With r2SCAN+D3(BJ), we obtain for HfZr2S3Te3 (P1) (remark: doubtful: it includes the strain energy of another functional's geometry) a formation energy per atom of -1.43 eV atom⁻¹.
Calculations on Zr substituting for Ca in Ca2Rh4NiB4 (Fmmm) (1 in 8) with vdW-DF2 (remark: doubtful: it includes the strain energy of another functional's geometry) yield a ΔE_sub of 1.09 eV.
Calculations on SnPb3Se2Te2 (Fmm2) with PBEsol yield a mean atomic volume of 30.9 Å³ per atom.
With HISS, we obtain for InAl2NP2(100) surface (I-4m2) (film 9.4 angstroms in thickness) an electron affinity (EA) of 3.88 eV.
Calculations on Ta3Pt4(110) surface (I4/mmm) (film 9.5 angstroms in thickness) with PBEsol yield a γ_surf of 2.11 J m⁻².
With r2SCAN, we obtain for a neutral O vacancy (next to 1 Co) in Sr4HfCoO8 (Cmmm) (28-atom cell) a total magnetization of the cell of 6 Bohr magnetons and a highest spin magnetic moment among all atomic sites of 3.006 Bohr magnetons.
With PBEsol, we obtain for Sc2NiAs(010) surface (Amm2) (film 5.5 angstroms in thickness) a γ_surf of 1.76 J m⁻².
With rev-vdW-DF2, we obtain for Pt3Cu2In(010) surface (Cmmm) (film 18.1 angstroms in thickness) a work function φ of 4.99 eV.
With vdW-DF2, we obtain for Ir2As2TeSe (P2_1) a mean atomic volume of 21.5 Å³ per atom.
With r2SCAN+SOC, we obtain for Sn6AsTe3S2 (C2/m) (remark: doubtful: it includes the strain energy of another functional's geometry) a formation energy per atom of -0.23 eV atom⁻¹.
With r2SCAN+rVV10, we obtain for a sheet of ZrSe2 (P63mc) (1 layer) an electron effective mass of 0.40 mₑ.
Calculations on the (010) surface of Cd2Hg2STe3 (Cm) (9.0 Å film) with HISS yield a computed electronic band gap of 1.97 eV.
Calculations on Ga_Si in Zn2SnSiN4 (Pmn2_1) (substitution level 1/4) with PBEsol yield a ΔE_sub of 3.59 eV.
With PBEsol, we obtain for φ-AgIn2 (I4/mcm) a unit cell dimension a of 6.827 Å and a unit-cell parameter c of 5.600 Å. In experiments on it, a = 6.883, c = 5.615 Å (CuAl2 type).
With PBEsol, we obtain for Ag substituting for Au (site 6 of 7) in Pd2Au7CuSn6 (Pm) (1 in 14) an electronic density of states near the Fermi level (within about 0.4 eV) of 0.356 states/eV per atom.
With HSE06, we obtain for Pt3Ag2(0001) surface (P-3m1) (film 11.8 angstroms in thickness) a computed electronic band gap of 0.00 eV.